GGA-PBEsol gives Ba1 Mg1 Zn2 [Fm-3m] a room-temperature resistivity of 65.8 μΩ cm.